First-principles data

According to PBE, Ce3Co5Ni (Imma) has a volume per atom of 14.8 Å³ per atom. At the r2SCAN level, scheelite LiYF4 shows a r2SCAN-calculated ε_inf of 2.24. According to r2SCAN+U, BiFeO3 (Cm) has a calculated density of 7.01 g/cm3 and a signed distance to the hull of all other phases (positive above) of 140 meV atom⁻¹. As measured, BiFeO3 (rhombohedral R3c) has a density of 8.33 g/cm³ (powder, X-ray density, XRD Rietveld). At the r2SCAN level, Sr2Cu3O5 (Immm, no. 71) shows a calculated density of 5.99 g/cm3, a signed distance to the hull of all other phases (positive above) of 39 meV atom⁻¹ and a cohesive energy of 4.61 eV/atom. According to HSE06, chalcopyrite BeSiAs2 (I-42d, no. 122) has a calculated electronic band gap of 1.64 eV. At the PBEsol level, NpReB4 (Pbam, no. 55) shows a volume per atom of 10.0 Å³ per atom. At the r2SCAN+U level, Mn2GeO4 (I-42m, no. 121) shows a maximum local moment m_max of 4.09 μB, a magnetisation μ0M of 0.00 T and a magnetic energy difference ΔE = E_other − EFM (lowest-energy other order) of -47.8 meV per magnetic atom. At the r2SCAN+U level, Ba3NiO4 (I4/mmm, no. 139) shows a volume per atom of 19.2 Å³ per atom. According to PBE, Y3Au2 (P4/mbm, no. 127) has a calculated density of 8.59 g/cm3, a signed distance to the hull of all other phases (positive above) of 32 meV atom⁻¹, a cohesive energy of 4.46 eV/atom and a DOS(EF) of 1.36 per eV per atom. According to r2SCAN, NaBaVO4 (P3m1, no. 156) has a volume per atom of 15.3 Å³ per atom. According to DD-r2SCANH with spin-orbit coupling, Ta3SI7 (Cm, no. 8) has a calculated electronic band gap of 1.41 eV. At the r2SCAN level, YMnNi (Pnma, no. 62) shows a calculated density of 6.16 g/cm3, a cohesive energy of 4.27 eV/atom and a DOS(EF) of 0.74 per eV per atom.